Calculations on an O atom (bonded to 2 Ga and 2 Zn at 1.82 to 2.35 Å) in amorphous InGaZnO$_4$ (no defects, quench #5) with HSE06 on r2SCAN geometries (remark: such values missed their lab check; a learned potential made the glass; the sign means little, as η is near 1) yield a ¹⁷O quadrupole coupling constant (C_Q) of -3.09 MHz.